Formula; System; Method; Remark; lg(k_des/s⁻¹) at T = 200 °C; lg(k_des/s⁻¹) at T = 300 °C; lg(k_des/s⁻¹) at T = 400 °C
BCl3* on Mo(110); -; detailed balance with unit sticking on optB88-vdW//rev-vdW-DF2; the same calculation in rev-vdW-DF2 missed its lab check on binding energies; -5.2; -1.5; 1.1
MeCpH adsorbed on Rh(211); MeCpH: 1-methylcyclopentadiene; detailed balance with unit sticking on rev-vdW-DF2; this method missed its lab check on binding energies; -11.8; -6.5; -2.9
TaI3 adsorbed on the Si-terminated TaSi2(10-12) surface; -; detailed balance with unit sticking on optB88-vdW//rev-vdW-DF2; "the same calculation in rev-vdW-DF2 missed its lab check on binding energies; the surface itself rearranges"; -33.1; -24.0; -17.7
CH2NH adsorbed on Si-terminated ZrSi2(021) (axes c < a < b); -; detailed balance with unit sticking on optB88-vdW//rev-vdW-DF2; the same calculation in rev-vdW-DF2 missed its lab check on binding energies; -1.6; 1.8; 4.2
MoOBr4 adsorbed on Si-terminated tetragonal MoSi2(112); -; detailed balance with unit sticking on RPBE//rev-vdW-DF2; "the same calculation in rev-vdW-DF2 missed its lab check on binding energies; the surface itself rearranges; some starts fell apart, so it may be short-lived"; -1.5; 1.8; 4.1
NbCp(CO)4 adsorbed on Si-terminated NbSi2(10-12); -; detailed balance with unit sticking on r2SCAN+rVV10//rev-vdW-DF2; "the same calculation in rev-vdW-DF2 missed its lab check on binding energies; some starts fell apart, so it may be short-lived"; 1.4; 4.6; 6.7
MoOI2 adsorbed on Si-terminated Mo5Si3(110); -; detailed balance with unit sticking on rev-vdW-DF2; this method missed its lab check on binding energies; -31.0; -22.2; -16.0
Al(CH3CH(CH2)CH3)2Cp adsorbed on Al/Rh-terminated RhAl(110); -; detailed balance with unit sticking on r2SCAN+rVV10//rev-vdW-DF2; "the same calculation in rev-vdW-DF2 missed its lab check on binding energies; some starts fell apart, so it may be short-lived"; -11.4; -5.9; -2.1
adsorbed AlH(CH3)I on Al/Sc-terminated Al3Sc(111); -; detailed balance with unit sticking on optB88-vdW//rev-vdW-DF2; "the same calculation in rev-vdW-DF2 missed its lab check on binding energies; some starts fell apart, so it may be short-lived"; -2.3; 1.1; 3.4
adsorbed SiO on Al/Ir-terminated IrAl(110); -; detailed balance with unit sticking on optB88-vdW//rev-vdW-DF2; "the same calculation in rev-vdW-DF2 missed its lab check on binding energies; a pose that displaces a surface atom is lower"; -11.7; -6.9; -3.6
Al(CH3CH(CH2)CH3)2(Me-amd) adsorbed on Al-terminated θ-CuAl2(001); Me-amd: N,N'-dimethylacetamidinate; detailed balance with unit sticking on optB88-vdW//rev-vdW-DF2; the same calculation in rev-vdW-DF2 missed its lab check on binding energies; 0.0; 3.9; 6.6
Ir(111) slab with adsorbed atomic I; -; detailed balance with unit sticking on optB88-vdW//rev-vdW-DF2; the same calculation in rev-vdW-DF2 missed its lab check on binding energies; -17.5; -12.0; -8.1
CH3C(CH3)O adsorbed on Ru(0001); -; detailed balance with unit sticking on optB88-vdW//rev-vdW-DF2; the same calculation in rev-vdW-DF2 missed its lab check on binding energies; 7.0; 9.0; 10.3
SiH3OC(CH3)(CHC(CH3)(O)) adsorbed on Ni/Si-terminated NiSi(111); -; detailed balance with unit sticking on rev-vdW-DF2; "this method missed its lab check on binding energies; a lower, chelated state may have been missed"; -3.1; 0.8; 3.5
PtF5 adsorbate on PtSi(011) with Si termination, indexed with axes b < a < c; -; detailed balance with unit sticking on r2SCAN+rVV10//rev-vdW-DF2; "the same calculation in rev-vdW-DF2 missed its lab check on binding energies; some starts fell apart, so it may be short-lived"; -57.3; -44.4; -35.3
cyclo[CH2CH2CH2CHCH] adsorbed on Si/Ti-terminated C54-TiSi2(131) (axes a < b < c); -; detailed balance with unit sticking on rev-vdW-DF2; this method missed its lab check on binding energies; 5.2; 7.5; 9.0